Compound & Case & Theory & Remark & Initial-state part of the Zn 2p3/2 shift (relative to Zn bonded to 2 C in gaseous ZnEt2, after adding the adsorbate-free surface's work function) [eV] \\
\hline
fully NH-covered TiN(111), with NH on the N sites that continue the bulk lattice & Zn atom (in C2H5Zn; bonded to C, and to 3 N of the surface) of the adsorbed product of the step N-H* + ZnEt2 → N-ZnEt* + C2H6, coverage 1.08 per nm² & r²SCAN ΔSCF on r²SCAN+rVV10 geometries & not checked against measurements; an idealized termination; the product may have lower forms & -1.84 \\